Relaxed structures from a DFT study of Ge on Ga's site at the As core of the perfect 60° dislocation in GaAs (F-43m)

They can include metastable forms and reference structures, such as a clean host or a free molecule. Learned potentials proposed many of the starting structures, and made any amorphous part.

The defect in the dipole's cell (As288Ga287Ge, charge -1), relaxed in r2SCAN:
576
Lattice="18.9511 -19.7375 -0.8986 22.6495 19.7375 0.508 0 0 16.0337" pbc="T T T"
As 24.82 -0.431 -0.231
As 23.014 -3.707 0.005
Ga 18.331 -2.874 -0.009
Ga 25.323 -2.869 0.006
Ga 23.183 -6.17 0.137
As 16.087 -3.75 0.083
As 20.644 -16.857 0.206
Ga 23.02 -16.022 0.206
As 23.188 -13.557 0.233
As 25.606 -10.276 0.228
Ga 20.928 -9.451 0.219
As 20.874 -6.99 0.159
As 27.959 -6.921 0.203
Ga 16.269 -6.193 0.219
As 30.344 -3.436 0.178
Ga 16.122 -16.035 0.265
As 16.277 -13.58 0.325
Ga 25.552 -12.764 0.252
Ga 18.579 -12.74 0.263
As 18.623 -10.283 0.264
Ga 27.953 -9.436 0.272
Ga 30.302 -5.985 0.281
Ga 14.065 -9.482 0.38
As 14.01 -7.052 0.385
Ga 11.621 -2.997 0.429
As 11.139 -0.629 0.387
As 11.784 -10.295 0.511
Ga 32.879 -2.739 0.499
Ga 9.468 -6.376 0.625
As 7.158 -7.052 0.727
As 40.435 -0.433 0.66
As 33.521 -0.319 0.724
Ga 35.923 0.44 0.677
As 9.466 -3.992 0.752
As 36.467 2.866 0.834
Ga 5.174 -2.851 0.875
Ga 1.198 0.446 1.047
Ga 32.133 3.961 1.009
Ga 34.441 7.033 0.96
As 5.707 -0.436 1.073
Ga 8.122 0.344 1.078
As 8.819 2.747 1.139
As 32.128 6.354 1.063
As 29.895 3.113 1.163
Ga 29.811 10.276 1.167
Ga 11.359 3.459 1.285
As 11.317 6.005 1.257
Ga 13.653 6.93 1.34
Ga 27.56 7.078 1.252
As 13.66 9.447 1.282
As 27.519 9.498 1.265
Ga 25.331 13.594 1.344
Ga 25.451 3.741 1.413
As 18.409 6.154 1.416
As 25.313 6.188 1.357
Ga 20.715 6.984 1.41
As 20.672 9.445 1.382
Ga 16.004 10.274 1.356
Ga 22.975 10.284 1.356
As 23.03 12.741 1.383
As 16.067 12.76 1.358
Ga 18.425 13.559 1.401
As 25.509 16.045 1.418
As 16.26 2.841 1.478
As 23.214 2.861 1.509
Ga 18.563 3.69 1.502
As 18.628 16.022 1.459
Ga 20.996 16.868 1.469
As 14.451 -0.531 1.562
Ga 16.683 0.398 1.677
Ga 23.62 0.42 1.733
As 21.362 -0.439 1.751
As 28.273 -0.357 1.774
As 19.512 -3.713 2.018
Ga 21.793 -2.879 1.979
Ga 30.281 0.884 2.033
As 26.605 -3.655 2.052
Ga 14.934 -2.917 2.076
Ga 28.955 -2.765 2.118
Ga 19.534 -16.021 2.219
Ga 22.038 -12.732 2.239
As 22.092 -10.267 2.225
Ga 24.424 -9.452 2.222
As 17.417 -7.01 2.225
As 24.389 -6.977 2.157
Ga 19.698 -6.167 2.154
Ga 26.718 -6.133 2.183
As 17.202 -16.881 2.256
As 19.709 -13.562 2.26
Ga 15.177 -12.73 2.342
As 29.121 -10.316 2.295
Ga 17.481 -9.458 2.272
As 31.479 -6.886 2.314
As 15.196 -10.292 2.371
Ga 12.865 -6.265 2.409
As 12.754 -3.851 2.389
Ga 10.636 -9.528 2.538
Ga 33.856 -6.119 2.458
As 34.025 -3.639 2.507
As 10.613 -7.127 2.597
Ga 36.455 -2.863 2.571
As 36.986 -0.433 2.671
Ga 39.358 0.421 2.674
Ga 6.069 -6.206 2.757
Ga 8.454 -3.086 2.801
Ga 32.572 0.715 2.767
As 6.157 -3.775 2.856
Ga 35.459 3.779 2.859
As 35.538 6.205 2.942
As 2.274 -0.411 3.045
As 33.168 3.077 2.981
As 9.047 -0.723 3.098
Ga 4.645 0.442 3.077
As 5.202 2.866 3.104
Ga 7.647 3.625 3.139
Ga 30.992 7.11 3.092
As 30.963 9.514 3.148
Ga 28.764 3.906 3.183
As 7.76 6.113 3.162
As 28.713 6.316 3.239
Ga 10.139 6.896 3.24
As 12.675 2.714 3.324
Ga 12.49 10.326 3.266
Ga 26.391 10.309 3.285
As 26.423 12.745 3.331
Ga 13.146 0.252 3.442
As 26.599 2.913 3.422
Ga 14.994 3.644 3.44
As 14.881 6.125 3.367
As 21.884 6.16 3.419
Ga 17.209 6.969 3.407
Ga 24.162 7.007 3.366
As 17.183 9.444 3.368
As 24.113 9.457 3.352
Ga 19.51 10.266 3.386
As 19.575 12.731 3.401
Ga 21.901 13.568 3.397
Ga 24.434 16.895 3.44
As 19.77 2.859 3.529
Ga 22.045 3.704 3.499
As 22.103 16.026 3.461
As 17.899 -0.441 3.725
Ga 20.162 0.414 3.717
Ga 27.047 0.494 3.729
As 24.819 -0.431 3.777
As 23.01 -3.707 4.012
Ga 18.336 -2.874 4.005
Ga 25.32 -2.869 4.013
Ga 23.181 -6.169 4.145
As 16.098 -3.749 4.096
As 20.644 -16.858 4.214
Ga 23.02 -16.023 4.212
As 23.188 -13.558 4.241
As 25.607 -10.276 4.236
Ga 20.926 -9.45 4.227
As 20.871 -6.989 4.166
As 27.959 -6.921 4.212
Ga 16.266 -6.19 4.23
As 30.344 -3.437 4.186
Ga 16.122 -16.033 4.272
As 16.275 -13.577 4.331
Ga 25.553 -12.765 4.261
Ga 18.578 -12.738 4.271
As 18.621 -10.281 4.271
Ga 27.953 -9.437 4.281
Ga 30.302 -5.985 4.289
Ga 14.065 -9.482 4.391
As 14.01 -7.056 4.395
Ga 11.641 -3.012 4.42
As 11.137 -0.641 4.395
As 11.783 -10.294 4.518
Ga 32.879 -2.739 4.507
Ga 9.469 -6.373 4.627
As 7.159 -7.052 4.734
As 40.435 -0.434 4.669
As 33.522 -0.318 4.732
Ga 35.923 0.44 4.685
As 9.473 -3.991 4.752
As 36.467 2.866 4.841
Ga 5.163 -2.852 4.885
Ga 32.133 3.96 5.018
Ga 34.44 7.035 4.968
As 5.708 -0.439 5.081
Ga 8.126 0.341 5.076
Ga 1.199 0.445 5.055
As 8.819 2.746 5.146
As 32.128 6.353 5.071
As 29.895 3.112 5.172
Ga 29.81 10.277 5.174
Ga 11.356 3.458 5.289
As 11.317 6.005 5.265
Ga 13.652 6.929 5.348
Ga 27.559 7.077 5.26
As 13.66 9.447 5.29
As 27.519 9.498 5.273
Ga 25.45 3.741 5.421
As 18.408 6.153 5.424
As 25.313 6.188 5.365
Ga 20.713 6.983 5.418
As 20.671 9.444 5.39
Ga 16.004 10.274 5.364
Ga 22.973 10.283 5.364
As 23.027 12.74 5.392
As 16.067 12.76 5.367
Ga 18.425 13.559 5.409
Ga 25.328 13.592 5.352
As 25.502 16.043 5.43
As 16.258 2.839 5.484
As 23.213 2.86 5.518
Ga 18.561 3.688 5.51
As 18.629 16.022 5.468
Ga 20.999 16.867 5.478
As 14.446 -0.537 5.562
Ga 16.677 0.395 5.682
Ga 23.62 0.42 5.741
As 21.361 -0.44 5.759
As 28.273 -0.357 5.782
As 19.514 -3.714 6.032
Ga 21.794 -2.879 5.99
Ga 30.281 0.884 6.041
As 26.605 -3.655 6.059
Ga 14.932 -2.919 6.082
Ga 28.955 -2.765 6.125
Ga 19.533 -16.021 6.226
Ga 22.038 -12.732 6.245
As 22.091 -10.267 6.232
Ga 24.423 -9.452 6.23
As 17.418 -7.011 6.233
As 24.388 -6.977 6.164
Ga 19.699 -6.168 6.164
Ga 26.717 -6.133 6.19
As 17.201 -16.881 6.262
As 19.708 -13.562 6.267
As 29.121 -10.319 6.304
Ga 17.481 -9.459 6.282
As 31.479 -6.887 6.323
Ga 15.177 -12.732 6.351
As 15.197 -10.295 6.38
Ga 12.864 -6.267 6.416
As 12.751 -3.853 6.407
Ga 10.636 -9.53 6.544
Ga 33.856 -6.119 6.466
As 34.025 -3.639 6.515
As 10.612 -7.13 6.6
Ga 36.455 -2.863 6.579
As 36.985 -0.433 6.679
Ga 39.356 0.421 6.681
Ga 6.069 -6.207 6.761
Ga 8.454 -3.092 6.791
Ga 32.572 0.715 6.775
As 6.156 -3.776 6.862
Ga 35.459 3.778 6.866
As 35.538 6.204 6.949
As 33.168 3.076 6.989
As 9.046 -0.728 7.101
As 2.274 -0.411 7.054
Ga 4.647 0.442 7.083
As 5.201 2.866 7.113
Ga 7.645 3.62 7.146
Ga 30.992 7.109 7.1
Ga 28.764 3.905 7.191
As 7.76 6.11 7.171
As 28.713 6.315 7.247
Ga 10.139 6.892 7.25
As 30.962 9.513 7.154
As 12.674 2.712 7.33
Ga 12.49 10.325 7.275
Ga 26.391 10.308 7.293
As 26.423 12.744 7.34
Ga 13.141 0.251 7.435
As 26.599 2.913 7.43
Ga 14.993 3.642 7.447
As 14.88 6.123 7.375
As 21.883 6.159 7.427
Ga 17.208 6.968 7.415
Ga 24.161 7.006 7.374
As 17.182 9.443 7.377
As 24.112 9.457 7.361
Ga 19.51 10.265 7.395
As 19.574 12.73 7.41
Ga 21.9 13.567 7.407
As 19.768 2.857 7.537
Ga 22.044 3.702 7.508
As 22.101 16.025 7.472
Ga 24.432 16.894 7.452
As 17.897 -0.444 7.731
Ga 20.16 0.412 7.724
Ga 27.048 0.494 7.737
As 24.82 -0.431 7.786
As 23.015 -3.708 8.021
Ga 18.333 -2.876 8.016
Ga 25.324 -2.869 8.022
As 16.09 -3.753 8.108
As 20.643 -16.857 8.222
Ga 23.018 -16.021 8.22
As 23.187 -13.557 8.249
As 25.606 -10.276 8.244
Ga 20.928 -9.451 8.235
As 20.874 -6.99 8.174
As 27.959 -6.921 8.219
Ga 16.27 -6.193 8.24
Ga 23.183 -6.17 8.153
As 30.344 -3.437 8.194
Ga 16.122 -16.035 8.28
As 16.276 -13.58 8.339
Ga 25.552 -12.765 8.268
Ga 18.579 -12.74 8.279
As 18.623 -10.283 8.279
Ga 27.953 -9.437 8.288
Ga 30.302 -5.985 8.297
Ga 14.066 -9.488 8.4
As 14.013 -7.06 8.4
Ga 11.623 -3.001 8.414
As 11.133 -0.631 8.404
As 11.784 -10.298 8.523
Ga 32.879 -2.739 8.515
Ga 9.468 -6.381 8.626
As 7.158 -7.054 8.74
As 9.468 -3.996 8.75
As 40.434 -0.433 8.677
As 33.521 -0.319 8.74
Ga 35.923 0.44 8.693
As 36.467 2.866 8.85
Ga 5.169 -2.853 8.893
Ga 32.133 3.96 9.026
Ga 34.441 7.03 8.975
As 5.706 -0.439 9.092
Ga 8.124 0.335 9.076
Ga 1.197 0.446 9.062
As 32.128 6.352 9.08
As 8.815 2.739 9.156
As 29.895 3.112 9.18
Ga 29.811 10.274 9.181
Ga 11.351 3.444 9.298
As 11.316 5.996 9.275
Ga 27.56 7.077 9.268
As 13.659 9.443 9.299
As 27.519 9.497 9.281
Ga 25.451 3.741 9.429
As 18.406 6.15 9.433
As 25.313 6.188 9.374
Ga 13.651 6.924 9.356
Ga 20.712 6.982 9.427
As 20.67 9.443 9.399
Ga 16.003 10.272 9.373
Ga 22.973 10.282 9.373
As 23.028 12.739 9.401
As 16.066 12.758 9.375
Ga 18.424 13.558 9.418
Ga 25.329 13.592 9.361
As 25.506 16.043 9.441
As 16.255 2.834 9.493
As 23.214 2.86 9.525
Ga 18.559 3.686 9.519
As 18.627 16.021 9.476
Ga 20.996 16.868 9.486
As 14.443 -0.539 9.568
Ga 16.68 0.391 9.69
Ga 23.621 0.42 9.749
As 21.363 -0.44 9.766
As 28.273 -0.357 9.791
As 19.521 -3.716 10.037
Ga 21.799 -2.879 9.997
Ga 30.281 0.884 10.05
As 26.606 -3.655 10.068
Ga 14.949 -2.907 10.105
Ga 28.956 -2.765 10.134
Ga 19.533 -16.021 10.235
As 22.092 -10.267 10.241
Ga 24.424 -9.452 10.238
As 17.423 -7.015 10.24
As 24.389 -6.977 10.173
Ga 19.703 -6.17 10.172
Ga 26.718 -6.133 10.199
As 17.201 -16.881 10.271
As 19.709 -13.562 10.276
Ga 22.038 -12.732 10.254
As 29.12 -10.319 10.311
Ga 17.484 -9.463 10.29
As 31.479 -6.887 10.331
Ga 15.179 -12.737 10.359
As 15.2 -10.3 10.387
Ga 12.868 -6.315 10.432
As 12.754 -3.885 10.391
Ga 33.856 -6.12 10.475
As 34.024 -3.64 10.524
Ga 10.636 -9.546 10.551
As 10.608 -7.144 10.6
Ga 36.454 -2.863 10.588
As 36.985 -0.433 10.688
Ga 39.356 0.421 10.69
Ga 6.072 -6.21 10.767
Ga 8.455 -3.092 10.78
Ga 32.572 0.714 10.784
As 6.159 -3.777 10.876
Ga 35.46 3.777 10.875
As 33.168 3.076 10.997
As 35.538 6.203 10.958
As 9.041 -0.734 11.118
As 2.271 -0.41 11.061
Ga 4.641 0.447 11.088
As 5.198 2.869 11.12
Ga 30.991 7.106 11.108
Ga 7.643 3.622 11.154
Ga 28.764 3.905 11.199
As 7.758 6.111 11.178
As 30.961 9.51 11.163
As 12.663 2.692 11.349
As 28.712 6.314 11.256
Ga 10.138 6.892 11.255
Ga 12.489 10.324 11.283
Ga 26.393 10.308 11.301
As 26.425 12.745 11.349
As 26.599 2.913 11.438
As 14.876 6.113 11.383
As 21.884 6.16 11.435
Ga 17.205 6.962 11.424
Ga 24.163 7.007 11.382
As 17.18 9.439 11.385
As 24.113 9.458 11.369
Ga 19.508 10.263 11.404
As 19.573 12.728 11.419
Ga 21.899 13.567 11.415
Ga 13.181 0.241 11.471
As 19.771 2.858 11.545
Ga 14.99 3.629 11.459
Ga 22.046 3.703 11.515
As 22.1 16.025 11.48
Ga 24.43 16.895 11.459
As 17.902 -0.443 11.739
Ga 20.165 0.414 11.732
Ga 27.048 0.494 11.746
As 24.82 -0.431 11.794
As 23.015 -3.708 12.03
Ga 18.348 -2.874 12.02
Ga 25.324 -2.869 12.031
As 16.109 -3.756 12.11
As 20.643 -16.856 12.231
Ga 23.018 -16.021 12.23
Ga 20.929 -9.452 12.244
As 20.875 -6.991 12.184
As 27.959 -6.921 12.228
Ga 16.277 -6.199 12.246
Ga 23.184 -6.17 12.162
As 30.344 -3.437 12.203
Ga 16.122 -16.036 12.29
As 16.277 -13.58 12.349
As 23.188 -13.557 12.258
Ga 25.552 -12.765 12.277
Ga 18.579 -12.741 12.288
As 18.624 -10.284 12.289
As 25.606 -10.276 12.253
Ga 27.953 -9.437 12.296
Ga 30.302 -5.985 12.306
Ga 14.07 -9.501 12.409
As 14.023 -7.074 12.413
Ge 11.64 -3.076 12.424
As 11.152 -0.699 12.402
As 11.784 -10.298 12.535
Ga 32.879 -2.739 12.523
Ga 9.488 -6.408 12.638
As 7.165 -7.043 12.749
As 40.434 -0.433 12.685
As 33.521 -0.319 12.749
Ga 35.923 0.44 12.702
As 9.454 -4.003 12.758
Ga 5.165 -2.848 12.902
As 36.467 2.865 12.859
Ga 32.133 3.959 13.035
Ga 34.441 7.03 12.985
As 5.702 -0.432 13.095
Ga 8.112 0.34 13.099
Ga 1.196 0.447 13.072
As 32.128 6.352 13.088
As 8.814 2.743 13.162
As 29.895 3.111 13.189
Ga 29.817 10.279 13.191
Ga 11.356 3.458 13.317
As 11.315 6.003 13.283
Ga 27.562 7.08 13.277
As 13.659 9.444 13.306
As 27.524 9.503 13.29
Ga 25.452 3.742 13.438
As 18.408 6.152 13.441
As 25.315 6.19 13.382
Ga 13.653 6.926 13.365
Ga 20.714 6.983 13.435
As 20.671 9.444 13.407
Ga 16.003 10.272 13.381
Ga 22.974 10.283 13.381
As 23.029 12.741 13.409
As 16.066 12.759 13.383
Ga 18.424 13.559 13.426
Ga 25.33 13.594 13.369
As 25.504 16.046 13.447
As 16.26 2.838 13.504
As 23.215 2.862 13.534
Ga 18.564 3.689 13.527
As 18.627 16.022 13.484
Ga 20.996 16.868 13.495
As 14.453 -0.528 13.593
Ga 16.692 0.397 13.7
As 21.364 -0.439 13.775
As 28.273 -0.357 13.799
Ga 23.622 0.421 13.758
As 19.519 -3.714 14.047
Ga 21.799 -2.878 14.007
As 26.606 -3.655 14.077
Ga 14.953 -2.907 14.085
Ga 28.956 -2.765 14.143
Ga 30.281 0.883 14.058
Ga 19.534 -16.021 14.245
Ga 24.424 -9.452 14.247
As 24.389 -6.977 14.182
Ga 19.703 -6.169 14.18
Ga 26.718 -6.133 14.207
As 17.201 -16.881 14.281
As 19.709 -13.562 14.285
Ga 22.038 -12.732 14.264
As 22.092 -10.267 14.25
As 29.12 -10.317 14.32
Ga 17.484 -9.462 14.298
As 17.423 -7.014 14.252
As 31.479 -6.887 14.339
Ga 15.179 -12.737 14.369
As 15.2 -10.3 14.4
Ga 12.865 -6.297 14.422
As 12.763 -3.857 14.422
Ga 33.856 -6.119 14.483
As 34.024 -3.639 14.532
Ga 10.637 -9.538 14.564
As 10.611 -7.134 14.627
Ga 36.454 -2.863 14.596
As 36.985 -0.433 14.696
Ga 39.356 0.421 14.699
Ga 6.075 -6.207 14.782
Ga 8.463 -3.065 14.843
Ga 32.572 0.715 14.793
As 6.169 -3.773 14.871
Ga 35.459 3.777 14.884
As 33.168 3.076 15.006
As 35.538 6.204 14.968
As 9.049 -0.707 15.125
As 2.273 -0.41 15.069
Ga 4.645 0.447 15.104
As 5.2 2.869 15.13
Ga 30.992 7.109 15.117
Ga 7.645 3.622 15.167
Ga 28.765 3.905 15.208
As 7.759 6.112 15.187
As 30.963 9.514 15.173
As 28.713 6.316 15.265
Ga 10.138 6.894 15.267
Ga 12.49 10.325 15.291
Ga 26.394 10.31 15.31
As 12.679 2.714 15.353
As 26.599 2.914 15.447
As 14.882 6.125 15.392
As 21.885 6.161 15.444
Ga 17.21 6.969 15.433
Ga 24.163 7.008 15.391
As 17.183 9.444 15.393
As 24.114 9.459 15.377
Ga 19.51 10.266 15.412
As 19.574 12.731 15.427
As 26.427 12.747 15.355
Ga 21.9 13.568 15.423
Ga 13.163 0.255 15.486
Ga 14.998 3.645 15.468
Ga 22.046 3.704 15.524
As 22.1 16.026 15.488
Ga 24.431 16.896 15.468
As 19.771 2.859 15.554
Ga 20.164 0.414 15.741
As 17.9 -0.44 15.751
Ga 27.048 0.495 15.754
